DFT results

[DFT (PBEsol)] InAl2P3(11-20) slab (P3m1, no. 156), slab thickness = 7.9 Å: conduction band minimum below the vacuum level = 4.28 eV
[SevenNet-0 (machine-learned potential)] MoW2Re (Ama2): formation energy = -0.13 eV atom⁻¹
[DFT (PBE)] VSiC2 (P3m1, no. 156): mean density of states in a window of roughly ±0.4 eV centred on E_F = 0.518 states/eV per atom, degree of spin polarisation around E_F = 13.59 %, largest single-site spin moment (m_max) = 0.510 μB
[DFT (r2SCAN)] Ag3AuHg4Te4I4 (Pm, no. 6) (remark: doubtful: it includes the strain energy of another functional's geometry): enthalpy of mixing ΔH_mix from the Pmma end members AgHgTeI and AuHgTeI = 3.540 meV per atom
[DFT-LDA] ZrPtS2Se2 (Pm, no. 6): hole conductivity effective mass (directional harmonic mean) = 0.698 m₀
[HSE06@PBE] zinc sulfide (ZnS), slab model of the (10-10) surface, approximately 10 Å thick: calculated minimum direct band gap = 3.349 eV
[vdW-DF2] molybdenum diselenide (MoSe2), point defect Mo_Se^{0} in a sheet, 36-atom simulation cell, biaxially strained in-plane by -1% (remark: doubtful): calculated width of the largest electronic gap close to E_F = 0.593 eV
[DFT (PBE)] ZrTiC2 (Pmmn), (010) surface, 6.8 Å film: mean density of states in a window of roughly ±0.2 eV centred on E_F = 0.184 states/eV per atom
[PBE+D3(BJ)] TaW2ZrSe5S3 (Pm): formation energy = -0.85 eV atom⁻¹
[HSE06@PBE] Sn2S3Se, point defect Ge_Sn (next to 5 S and 1 Se) in a sheet, 1 in every 12 substituted: conduction band minimum below the vacuum level = 4.99 eV
[DFT-LDA] HfZrC (Pmn2_1, no. 31): mean density of states in a window of roughly ±0.4 eV centred on E_F = 0.653 states/eV per atom
[DFT (PBEsol)] InTe (C2/m), (010) surface, 6.7 Å film: conduction band minimum below the vacuum level = 4.67 eV
[DFT (r2SCAN)] rock-salt lead telluride(001) slab (Fm-3m, no. 225), slab thickness = 9.6 Å: ionization potential (IP) = 4.56 eV; vs experiment: PbTe (Fm-3m): ionisation energy 5 eV (photoemission threshold)
[PBE+D3(BJ)] Mo2S3Se (P2_1/m, no. 11), 2D sheet, number of layers: 2: cleavage energy E_cl = 0.54 J/m2
[PBE+D3(BJ)] magnesium indium selenide (MgIn2Se4) (R-3m, no. 166), 2D sheet, number of layers: 2: hole conductivity effective mass (directional harmonic mean) = 0.990 m₀
[DFT (r2SCAN)] ThRu2Ge2 (I4/mmm): mean density of states in a window of roughly ±0.2 eV centred on E_F = 0.442 states/eV per atom